DFT results

- Hg2Rh4Mn2MgH (I4/mmm): r2SCAN formation energy from the elements -0.27 eV atom⁻¹
- Be2GaSi2N5 (P21), interstitial H: r2SCAN H binding energy (one added atom) -3.33 eV, volume occupied by a single inserted H atom 2.5 Å^3, ΔM_tot of the cell on adding one H atom 1 Bohr magnetons
- CuY3SiSe7 (P63), (11-22) surface plane: r2SCAN surface energy per unit area 0.64 J/m2
- AlCuPt4 (Cm), (001) surface plane: LDA surface energy per unit area 1.62 J/m2
- Ta7Sn3O20 (Cc): r2SCAN shear modulus 70 GPa, elastic modulus 180 GPa
- PbBaS2 (I41/amd): r2SCAN+rVV10 formation energy from the elements -1.55 eV atom⁻¹
- MnBa2O3I (P4/nmm): r2SCAN+rVV10 (remark: the magnetic order is undecided) magnetic moment 0.57 Bohr magnetons per atom
- Pt2BP7F24 (Pm): HSE06+D3 magnetic moment 0.00 Bohr magnetons per atom
- Zn3PbLi2O6 (P31m): DD-RSH-CAM with spin-orbit coupling calculated bandgap difference (lowest direct − fundamental, DD-RSH-CAM) 0.00 eV
- ZrVBi (I4/mmm), no spin: r2SCAN+rVV10 mean atomic volume 20.9 Å³ per atom
- YLi3B2N4 (P-3m1): r2SCAN magnetic moment 0.00 Bohr magnetons per atom
- Nb2TaN3 (P-6m2): r2SCAN volumetric mass density 10.44 g cm⁻³, E_coh 7.20 eV atom⁻¹, DOS at the Fermi level 0.05 per eV per atom
- Al4Ca15Sb6Te12 (C2/m): HSE06 calculated Eg^dir 1.54 eV, calculated energy gap including spin-orbit interaction 1.11 eV
- Mg12TeS11 (Cmmm): r2SCAN volumetric mass density 2.91 g cm⁻³, E_coh 3.89 eV atom⁻¹
- VMo (Pm-3m), (111) surface: PBEsol surface energy per unit area 3.35 J/m2
- Zr10Ir3Bi3O2 (P-62m): PBEsol B0 150 GPa